Simulation summary

5-atom Mg cluster on the bare InP(110) surface, lowest total energy among the structures sampled, no cluster-surface reaction by r2SCAN+rVV10 (remark: this method missed its lab check; the intact adatom is only metastable; a larger cell may hold a lower, longer shape; rests on an intact structure that is metastable against reacting with the surface; the flat form isn't level) → energy to detach one atom as an isolated adatom 0.57 eV
Pd_3 on θ-TaN(0001) terminated by 1 ML NH at the next N sites, lowest total energy among the structures sampled, no cluster-surface reaction by RPBE (remark: the same calculation in r2SCAN+rVV10 missed its lab check; rests on an intact structure that is metastable against reacting with the surface; a cluster changed between flat and heaped in this method; an idealized termination; the flat form isn't level) → energy to detach one atom as an isolated adatom 1.82 eV
a 5-atom Mn cluster on bare RuAl(110), lowest form found, unreacted with the surface by r2SCAN+rVV10 (remark: this method missed its lab check; a larger cell may hold a lower, longer shape; the program warned about an electronic state; the slab's magnetism may be an artefact) → energy to detach one atom as an isolated adatom 0.36 eV